* Fe3Pt2Pd3Mn4 [P2/m]: PET-OMat-S (machine-learned potential) (remark: not the ground state) lowest zone-centre optic mode frequency (negative when imaginary) 65.42 cm⁻¹
* Ga3SbAs2 [P3m1]: DFT-PBEsol cell volume per atom 24.7 Å³/atom
* SiC [P-6m2]: DFT-r2SCAN calculated electronic band gap 1.90 eV; vs measured: SiC (α, P63mc): band gap = 3.03 eV
* HfGeZrTiO8 [I-4], +2.4% biaxial strain in the (001) plane: DFT-HSE06 calculated electronic band gap 4.66 eV